Computed values

formula, symmetry, case, functional, remark, result
MgCd2S2Te, P3m1, +1.5% biaxial strain in the (0001) plane, DFT-PBEsol, -, volume 27.5 Å³/atom
ordered Hf₀.₅Ti₀.₅NiW, "Imm2, #44", -, HSE12s, doubtful: the cell and its end members may not have kept one structure, energy of mixing from HfTiNi4 and HfTiW4 in the F-43m structure 210.2 meV/atom
AuBaF₆Na, "C2, #5", -, WC, -, calculated smallest direct gap 1.903 eV
YLuCu2Te4, P2/m, -, optB88-vdW, -, calculated band gap 0.40 eV
Ta5Ru, Cmmm, +1.5% uniaxial strain along [100], optB88-vdW, -, density of states within about 0.2 eV of the Fermi level 0.783 states/eV per atom
CoPd₇, "Fm3̄m, #225", -, DFT-r2SCAN, -, net magnetic moment 0.63 μB/atom
In₃LaY₂, "P4/mmm, #123", -, DFT-r2SCAN, -, formation energy -0.63 eV/atom
LuSbSe, "I4/mmm, #139", -, DFT-r2SCAN, -, volume 24.4 Å³/atom